DFT results

| crystal | symmetry | method | calculated bandgap energy [eV] |
|---|---|---|---|
| lutetium oxyfluoride | R-3m, #166 | HSE06@PBE | 5.5 |